{"compound": "CaC2", "space_group": "I4/mmm", "system": "(110) surface plane, CaC2 termination above CaC2", "method": "r2SCAN", "mean in-plane tensile surface stress [N/m]": 1.0}
{"compound": "RbHgSbSe3", "space_group": "P21/c", "system": "(001) surface plane, Hg termination above Se", "method": "r2SCAN+rVV10", "mean in-plane tensile surface stress [N/m]": 0.2}
{"compound": "ZrNb2C2", "space_group": "Immm", "system": "(011) surface plane, Nb termination above C", "method": "r2SCAN", "mean in-plane tensile surface stress [N/m]": 2.3}
{"compound": "Ag2HgSiS4", "space_group": "Pmn21", "system": "(010) surface plane, Ag2S2 termination above SiS", "method": "r2SCAN", "mean in-plane tensile surface stress [N/m]": 0.0}
{"compound": "CaPtSb", "space_group": "Pnma", "system": "(101) surface, ending in Ca over CaPtSb", "method": "r2SCAN", "mean in-plane tensile surface stress [N/m]": 0.3}
{"compound": "SrFe3(PO4)3", "space_group": "Imma", "system": "(011) surface plane, Sr termination above 2 O, a half layer of Fe, O and 2 P", "method": "r2SCAN+U", "mean in-plane tensile surface stress [N/m]": -0.5}
{"compound": "C10H8O6Zn", "space_group": "C2/c", "system": "(010) surface, ending in 2 H over 2 O", "method": "r2SCAN+rVV10", "mean in-plane tensile surface stress [N/m]": 0.1}
{"compound": "Sc6Ru5Si", "space_group": "Cmmm", "system": "(001) surface plane, a half layer of Ru2Si termination above 3 Sc", "method": "r2SCAN", "mean in-plane tensile surface stress [N/m]": 0.8}
{"compound": "Pb2(HF2)(PF6)F2", "space_group": "P-1", "system": "(111) surface, ending in 3 F over PbF", "method": "r2SCAN+rVV10", "mean in-plane tensile surface stress [N/m]": 0.2}
{"compound": "Ag6SiF12", "space_group": "R-3", "system": "(11-20) surface, ending in AgF over Ag", "method": "r2SCAN", "mean in-plane tensile surface stress [N/m]": 0.0}
{"compound": "BaLaO", "space_group": "P4/nmm", "system": "(101) surface plane, La termination above O", "method": "r2SCAN+rVV10", "mean in-plane tensile surface stress [N/m]": 0.2}
{"compound": "NpPd2Si2", "space_group": "I4/mmm", "system": "(103) surface plane, Pd termination above Si", "method": "r2SCAN", "mean in-plane tensile surface stress [N/m]": 1.1}
{"compound": "PdPt3Cu2", "space_group": "P-3m1", "system": "(10-10) surface plane, Pt (out of PtCu) termination above Cu (out of PtCu) and PdPt", "method": "r2SCAN", "mean in-plane tensile surface stress [N/m]": 2.4}
{"compound": "Y3GaO", "space_group": "Cmcm", "system": "(001) surface plane, a half layer of O termination above Y", "method": "r2SCAN", "mean in-plane tensile surface stress [N/m]": -0.8}
{"compound": "Heusler Co2VSi", "system": "(100) surface plane, a half layer of Co termination above VSi", "method": "r2SCAN", "mean in-plane tensile surface stress [N/m]": 3.5}
{"compound": "Ru2Zn3Sn2", "space_group": "Pnma", "system": "(100) surface, ending in RuZn over Zn", "method": "r2SCAN", "mean in-plane tensile surface stress [N/m]": 2.0}
{"compound": "Ho2Cu2In", "space_group": "P4/mbm", "system": "(110) surface plane, a half layer of In termination above Ho", "method": "r2SCAN", "mean in-plane tensile surface stress [N/m]": 0.7}
{"compound": "Ba3Sb4O", "space_group": "P21/c", "system": "(010) surface plane, BaSb termination above 2 Sb", "method": "r2SCAN+rVV10", "mean in-plane tensile surface stress [N/m]": 0.1}
{"compound": "SnI2", "space_group": "C2/m", "system": "(001) surface, ending in half a plane of Sn over I", "method": "r2SCAN+rVV10", "mean in-plane tensile surface stress [N/m]": 0.2}
{"compound": "ScTi3N4", "space_group": "Cmmm", "system": "(201) surface plane, ScTi3N4 termination above ScTi3N4", "method": "r2SCAN", "mean in-plane tensile surface stress [N/m]": 4.1}
{"compound": "CaMg4Au", "space_group": "Pmma", "system": "(101) surface plane, a half layer of Mg termination above Ca", "method": "r2SCAN", "mean in-plane tensile surface stress [N/m]": 0.4}
{"compound": "La6SnP4", "space_group": "Cmcm", "system": "(001) surface plane, a half layer of LaSn termination above La", "method": "r2SCAN+rVV10", "mean in-plane tensile surface stress [N/m]": 0.4}
{"compound": "BiCrO4F", "space_group": "C2/m", "system": "(20-1) surface plane, O termination above Bi", "method": "r2SCAN", "mean in-plane tensile surface stress [N/m]": 0.2}
{"compound": "double perovskite La2NiRuO6", "system": "(111) surface plane, 4 O termination above O", "method": "r2SCAN", "mean in-plane tensile surface stress [N/m]": 1.2}
{"compound": "PuSbTe", "space_group": "P4/nmm", "system": "(100) surface plane, PuSbTe termination above PuSbTe", "method": "r2SCAN+rVV10", "mean in-plane tensile surface stress [N/m]": 0.4}
{"compound": "Fe3Co2Al3", "space_group": "R3m", "system": "(11-20) surface plane, Fe3Co2Al3 termination above Fe3Co2Al3", "method": "r2SCAN", "mean in-plane tensile surface stress [N/m]": 1.1}
{"compound": "Mg13Al14", "space_group": "Im-3m", "system": "(310) surface plane, Mg termination above Mg2Al2", "method": "r2SCAN", "mean in-plane tensile surface stress [N/m]": 0.9}
{"compound": "ScV2Ga4", "space_group": "I4/mmm", "system": "(101) surface plane, 2 Ga termination above V", "method": "r2SCAN", "mean in-plane tensile surface stress [N/m]": 1.5}
{"compound": "SrHg2", "space_group": "Imma", "system": "(001) surface plane, Sr termination above 2 Hg", "method": "r2SCAN", "mean in-plane tensile surface stress [N/m]": 0.7}
{"compound": "Pr6RuBr10", "space_group": "P-1", "system": "(010) surface plane, Br termination above Br and Pr", "method": "r2SCAN+rVV10", "remark": "4f levels left out", "mean in-plane tensile surface stress [N/m]": 0.0}
{"compound": "Lu2ZnO4", "space_group": "C2/m", "system": "(100) surface, ending in O over O and Lu", "method": "r2SCAN", "mean in-plane tensile surface stress [N/m]": 2.3}
{"compound": "B20 AuBe", "system": "(100) surface plane, AuBe termination above AuBe", "method": "r2SCAN", "mean in-plane tensile surface stress [N/m]": 1.2}